Simulation summary

According to optB88-vdW//rev-vdW-DF2, CH2CCH2* + O* → CH2CCH* + OH* on Mo(321) (remark: the same calculation in rev-vdW-DF2 missed its lab check) has an activation barrier with respect to the separately adsorbed reactants of 1.19 eV.